trigonal Al$_{2}$EuGe$_{2}$ (11$\bar{2}$0) (space group P$\bar{3}$m1, #164), 8.4 Å thick layer by rVV10+U+SOC => net spin moment 1.39 μB/atom